DFT results

Q: What does SevenNet-l3i5 (machine-learned potential) give for cubic Mg<sub>2</sub>YAg intermetallic (F-43m, cubic)?
A: The formation energy from the elements is -0.18 eV atom⁻¹.

Q: What does HSE06 give for tetragonal Rb<sub>2</sub>KTcO<sub>4</sub> (rubidium potassium technetium oxide) (I-4, tetragonal)?
A: The formation energy from the elements is -1.59 eV atom⁻¹.

Q: What does PBEsol give for orthorhombic Ca<sub>2</sub>AlSi<sub>3</sub> (calcium aluminum silicide) (Imm2, orthorhombic)?
A: The formation energy from the elements is -0.42 eV atom⁻¹.

Task: estimate the r2SCAN+rVV10 result for monoclinic ordered InSb<sub>0.75</sub>P<sub>0.25</sub> (Cm, monoclinic).
Answer: formation energy from the elements -0.19 eV atom⁻¹

Task: estimate the PET-OMat-S (machine-learned potential) result for MgYNi2Si2 (P-3m1).
Answer: formation energy from the elements -0.64 eV atom⁻¹

Q: What does r²SCAN give for orthorhombic Nb<sub>4</sub>SiCN<sub>2</sub> (Pmm2, orthorhombic)?
A: The formation energy from the elements is -0.51 eV atom⁻¹.

Q: What does PET-OMAD-S (machine-learned potential) give for HfNb2AlC4 (Pmmm)?
A: The formation energy from the elements is -0.46 eV atom⁻¹.

Q: What does HSE06 give for hexagonal CsAgTe (cesium silver telluride) (P-6m2, hexagonal)?
A: The formation energy from the elements is -0.79 eV atom⁻¹.

Task: estimate the PBEsol+SOC result for cubic ScAuZnAl intermetallic (F-43m, cubic).
Answer: formation energy from the elements -0.58 eV atom⁻¹

Q: What does LDA give for thortveitite-type In2Ge2O7 (C2/m)?
A: The formation energy from the elements is -1.90 eV atom⁻¹.

Task: estimate the PET-OMat-S+D3(BJ) (machine-learned potential) result for triclinic As<sub>4</sub>Te<sub>3</sub>SeCl<sub>4</sub> (P1, triclinic).
Answer: formation energy from the elements -0.44 eV atom⁻¹

Task: estimate the PBEsol result for VTaO4 (I41md).
Answer: formation energy from the elements -2.66 eV atom⁻¹

Task: estimate the r²SCAN result for orthorhombic ordered In<sub>0.5</sub>Al<sub>0.5</sub>P<sub>0.25</sub>Sb<sub>0.75</sub> (Pmm2, orthorhombic).
Answer: formation energy from the elements -0.28 eV atom⁻¹

Task: estimate the PBEsol result for tetragonal FePtP (iron platinum phosphide) (P4/nmm, tetragonal).
Answer: formation energy from the elements -0.51 eV atom⁻¹

Task: estimate the HSE06 result for tetragonal ScY<sub>4</sub>N<sub>5</sub> (scandium yttrium nitride) (I4/m, tetragonal).
Answer: formation energy from the elements -1.85 eV atom⁻¹

Task: estimate the PBEsol result for In3AlAsSb3 (Amm2).
Answer: formation energy from the elements -0.11 eV atom⁻¹

Q: What does LDA give for KSeS7 (Cm)?
A: The formation energy from the elements is -0.24 eV atom⁻¹.

Q: What does LDA give for KLi4NBr2 (R-3m) (remark: doubtful: it includes the strain energy of another functional's geometry)?
A: The formation energy from the elements is -1.19 eV atom⁻¹.

Task: estimate the r²SCAN result for orthorhombic ordered In<sub>0.75</sub>Ga<sub>0.25</sub>P (Amm2, orthorhombic).
Answer: formation energy from the elements -0.39 eV atom⁻¹

Task: estimate the PET-MAD-S 1.6 (machine-learned potential) result for orthorhombic ordered Zn<sub>0.5</sub>Cd<sub>0.5</sub>At<sub>2</sub> (P222<sub>1</sub>, orthorhombic).
Answer: formation energy from the elements -0.71 eV atom⁻¹

Task: estimate the r²SCAN result for orthorhombic Ge<sub>2</sub>Sn<sub>3</sub>Si<sub>2</sub>C (Amm2, orthorhombic).
Answer: formation energy from the elements 0.52 eV atom⁻¹

Task: estimate the RPA@r2SCAN result for orthorhombic barium zinc oxide (Cmcm, orthorhombic).
Answer: formation energy from the elements -2.32 eV atom⁻¹

Q: What does LDA give for KCaBr3 (R-3) (remark: doubtful: it includes the strain energy of another functional's geometry)?
A: The formation energy from the elements is -2.20 eV atom⁻¹.

Q: What does PET-OMat-S (machine-learned potential) give for monoclinic AlInS<sub>2</sub>Se (Cc, monoclinic)?
A: The formation energy from the elements is -0.78 eV atom⁻¹.

Task: estimate the r2SCAN+SOC result for orthorhombic TiMo<sub>6</sub>Ga intermetallic (Amm2, orthorhombic).
Answer: formation energy from the elements -0.07 eV atom⁻¹

Q: What does LDA give for rhombohedral ordered Ga<sub>0.4</sub>Al<sub>0.2</sub>In<sub>0.4</sub>Sb (R3m, rhombohedral)?
A: The formation energy from the elements is -0.09 eV atom⁻¹.

Task: estimate the PET-OMAD-S (machine-learned potential) result for cubic Mo<sub>6</sub>AlGe (molybdenum aluminum germanide) (Pm-3, cubic).
Answer: formation energy from the elements -0.23 eV atom⁻¹

Task: estimate the LDA result for Nb3Ru6InGa2 (Immm) (remark: doubtful: it includes the strain energy of another functional's geometry).
Answer: formation energy from the elements -0.40 eV atom⁻¹

Q: What does BEEF-vdW give for trigonal ordered MoS<sub>0.5</sub>SeTe<sub>0.5</sub> (P3m1, trigonal)?
A: The formation energy from the elements is -0.36 eV atom⁻¹.

Q: What does HSE06+D3(BJ) give for monoclinic ordered Ti<sub>0.5</sub>Zr<sub>0.5</sub>S<sub>1.5</sub>Se<sub>0.5</sub> (Cm, monoclinic)?
A: The formation energy from the elements is -1.63 eV atom⁻¹.

Q: What does HSE06 give for orthorhombic HfTi<sub>2</sub>Mo intermetallic (Immm, orthorhombic)?
A: The formation energy from the elements is -0.03 eV atom⁻¹.

Task: estimate the r²SCAN result for orthorhombic ordered Mg<sub>0.5</sub>Hg<sub>0.25</sub>Zn<sub>0.25</sub>Se (Pmm2, orthorhombic).
Answer: formation energy from the elements -0.99 eV atom⁻¹